Formula	Case	Method	Remark	Result
the reaction IrCl3* → IrCl2* + Cl* on Ir(111) precovered with 7.8 CH3 per nm²	1.03 nm² cell	optB88-vdW//rev-vdW-DF2	the same calculation in rev-vdW-DF2 missed its lab check on clean surfaces' barriers	energy barrier for the surface reaction from the adsorbed initial state 0.50 eV; transition-state energy referenced to the vapor-phase reactant -1.44 eV; transition-state destabilisation relative to the clean surface, both energies referenced to the gas (positive = less stable) 2.77 eV
Ru(CH2CHCHCH2)(CO)3(a) → Ru(CH2CHCHCH2)(CO)2(a) + CO(a) on oxygen-precovered ruthenium (0001) at 10.1 O nm⁻²	1.59 nm² cell	optB88-vdW//rev-vdW-DF2	the same calculation in rev-vdW-DF2 missed its lab check on clean surfaces' barriers; a ligand is bound by another atom than usual; the barrier may be too high, as the path starts above the reactants' lowest state; the saddle has no imaginary mode on a rigid slab	energy barrier for the surface reaction from the adsorbed initial state 0.33 eV
dissociation of adsorbed Si2H6 into 2 adsorbed SiH3 on Mo(321) with 3.6 preadsorbed N(CH3)2 per nm²	1.11 nm² cell	r2SCAN+rVV10//rev-vdW-DF2	the same calculation in rev-vdW-DF2 missed its lab check on clean surfaces' barriers; an adsorbed state may be short-lived; only a state on top of the layer, and a chemisorbed one may have been missed; it may split as it lands; the layer rearranges into a higher form than its reference, and a lower one may exist; getting through the layer probably has a higher barrier; only an estimate, as no saddle converged; the top lies below the separated reactants or products	energy barrier for the surface reaction from the adsorbed initial state -0.30 eV
bond-breaking step O3* → O2* + oxygen adatom on rhodium (111) with a preadsorbed CO density of 9.9 nm⁻²	1.01 nm² cell	optB88-vdW//rev-vdW-DF2	the same calculation in rev-vdW-DF2 missed its lab check on clean surfaces' barriers; it may split as it lands	energy barrier for the surface reaction from the adsorbed initial state 0.00 eV